Calculated properties

Ca₃WO₆ (001) [P2₁/c] covered by Cu₂CdSnS₄ (001) [I4̄2m]
functional: r2SCAN+rVV10
work of separation: 1.03 J/m²
shortest distance across: 1.87 Å
interface dipole: 1.50 eV

I4/mcm Fe2B(101) on P-1 Mg2V2O7(010)
functional: r2SCAN+rVV10
remark: this method failed a lab check: work of separation
work of separation: 1.30 J/m²